* VSb4O12 in P1, No. 1: r²SCAN+U electron band mass 2.80 m_0
* La2Pd2Au in Cmmm, No. 65: r2SCAN reflectivity (450 nm) 39 %, reflectivity (550 nm) 40 %, reflectivity (633 nm) 46 %, reflectivity (650 nm) 47 %